Calculated properties

Ti3Ni2RhGa3 [P-62m]
functional: DFT-r2SCAN
CIE 1976 lightness: 80
redness (a*): -1
CIELAB yellow-blue coordinate b*: 3
chroma C*: 4

Sc5MgAg4 [#123]
functional: DFT-r2SCAN
CIE 1976 lightness: 71
redness (a*): 3
CIELAB yellow-blue coordinate b*: 3
chroma C*: 4

RuRh5B4 [#12]
functional: DFT-r2SCAN
CIE 1976 lightness: 78
redness (a*): 3
CIELAB yellow-blue coordinate b*: 6
chroma C*: 7

CaLaAuGe [#216]
functional: DFT-r2SCAN
CIE 1976 lightness: 80
redness (a*): -5
CIELAB yellow-blue coordinate b*: -4
chroma C*: 6

ScRh8 [I4/mmm]
functional: DFT-r2SCAN
CIE 1976 lightness: 88
redness (a*): 1
CIELAB yellow-blue coordinate b*: 2
chroma C*: 3

CaAgAu4In2 [#166]
functional: DFT-r2SCAN
CIE 1976 lightness: 87
redness (a*): 6
CIELAB yellow-blue coordinate b*: 5
chroma C*: 8

YAgAuZn [F-43m]
functional: DFT-r2SCAN
CIE 1976 lightness: 84
redness (a*): -2
CIELAB yellow-blue coordinate b*: 28
chroma C*: 28

YAl4Sn [#216]
functional: DFT-r2SCAN
CIE 1976 lightness: 88
redness (a*): -1
CIELAB yellow-blue coordinate b*: 1
chroma C*: 1

Y4ZnInAl2 [R-3m]
functional: DFT-r2SCAN
CIE 1976 lightness: 81
redness (a*): 2
CIELAB yellow-blue coordinate b*: 0.00
chroma C*: 2

Cs2Sc2Sb2S [#139]
functional: r²SCAN+rVV10
CIE 1976 lightness: 65
redness (a*): -4
CIELAB yellow-blue coordinate b*: -2
chroma C*: 5

Y2Ru3 [Cmce]
functional: DFT-r2SCAN
CIE 1976 lightness: 80
redness (a*): 1
CIELAB yellow-blue coordinate b*: -2
chroma C*: 2

Y5Au2Bi [I4/mcm]
functional: DFT-r2SCAN
CIE 1976 lightness: 71
redness (a*): 4
CIELAB yellow-blue coordinate b*: 8
chroma C*: 9

Sr2Ni2Rh [#71]
functional: DFT-r2SCAN
CIE 1976 lightness: 77
redness (a*): 0.00
CIELAB yellow-blue coordinate b*: 2
chroma C*: 2

Ca4In3Al [#123]
functional: DFT-r2SCAN
CIE 1976 lightness: 80
redness (a*): 10
CIELAB yellow-blue coordinate b*: -2
chroma C*: 10

Y2Pt4CuSi3 [#115]
functional: DFT-r2SCAN
CIE 1976 lightness: 75
redness (a*): -1
CIELAB yellow-blue coordinate b*: 10
chroma C*: 10

Nb2NiGe2 [C2/m]
functional: DFT-r2SCAN
CIE 1976 lightness: 77
redness (a*): 2
CIELAB yellow-blue coordinate b*: 3
chroma C*: 3